First-principles data

## Ag7ZnGa2Sn2 (#65)
DFT-r2SCAN results
mean Bader charge (Ag): -0.12 e
mean Bader charge (Zn): 0.33 e
mean Bader charge (Ga): 0.08 e
mean Bader charge (Sn): 0.16 e

## DyPtGa (#62)
DFT-r2SCAN results
mean Bader charge (Dy): 1.65 e
mean Bader charge (Pt): -1.75 e
mean Bader charge (Ga): 0.10 e

## Ba2Mg6Zn (#12)
DFT-r2SCAN results
mean Bader charge (Ba): 1.01 e
mean Bader charge (Mg): -0.04 e
mean Bader charge (Zn): -1.78 e

## TaPdSe5 (Cmcm)
r²SCAN+rVV10 results
mean Bader charge (Pd): 0.25 e
mean Bader charge (Ta): 1.85 e
mean Bader charge (Se): -0.42 e

## La5Ge3F (#140)
DFT-r2SCAN results
mean Bader charge (La): 1.27 e
mean Bader charge (Ge): -1.83 e
mean Bader charge (F): -0.88 e

## Cs2CuNi3F12 (#166)
r²SCAN+U results
mean Bader charge (Cs): 0.95 e
mean Bader charge (Cu): 1.75 e
mean Bader charge (Ni): 1.61 e
mean Bader charge (F): -0.71 e

## Ag3AuZn6 (#11)
DFT-r2SCAN results
mean Bader charge (Ag): -0.28 e
mean Bader charge (Au): -0.68 e
mean Bader charge (Zn): 0.25 e

## Fr2BaZn3F12 (#166)
DFT-r2SCAN results
mean Bader charge (Fr): 0.97 e
mean Bader charge (Ba): 1.75 e
mean Bader charge (Zn): 1.68 e
mean Bader charge (F): -0.73 e